Calculated properties

Formula	Symmetry	Functional	Remark	Lowest optical phonon frequency at Γ (imaginary shown as negative) [cm-1]
TaW2Mo2	C2/m	PET-OMat-S (machine-learned potential)	-	125.2
rhombohedral TiPbCl6	R3, #146	PET-MAD-S 1.6+D3(BJ) (machine-learned potential)	-	43.46
cubic SnAuNi2	Fm-3m, #225	SevenNet-0 (machine-learned potential)	-	111.8
CoNiAl2	Cmcm	MACE-MPA-0 (machine-learned potential)	-	130.5
tetragonal Pb2Al2ZrCa	I4mm, #107	LDA	-	51.93
Fe3Co2Ni	Cmmm	EAM (force field)	doubtful: it relaxed to a cell whose proportions differ from the given one's by over 8%	62.59
orthorhombic VWNb2O8	Cmm2, #35	SevenNet-l3i5 (machine-learned potential)	not the ground state; doubtful: it relaxed to a cell whose proportions differ from the given one's by over 8%	69.63
rhombohedral Cs2HF	R-3m, #166	GGA-PBE	-	37.42
rhombohedral SnPbSSe	R3m, #160	MACE-MPA-0 (machine-learned potential)	-	25.00
monoclinic TiZnAs2S8	C2, #5	MACE-MPA-0+D3(BJ) (machine-learned potential)	-	47.94
orthorhombic titanium orthosilicate	Cmmm, #65	rigid-ion Morse (force field)	-	40.21
trigonal ordered Ga0.5Al0.5Bi	P3m1, #156	GGA-PBEsol	-	25.37
trigonal LaCaNaI6	P312, #149	GGA-PBE	-	31.89
trigonal AlGaInN3	P3m1, #156	GGA-PBE	-	92.62
FeCo2Pt3	C2/m	PET-OMat-S (machine-learned potential)	-	84.10
orthorhombic Ni2PtFe	Pmmm, #47	PET-OMat-S (machine-learned potential)	-	113.2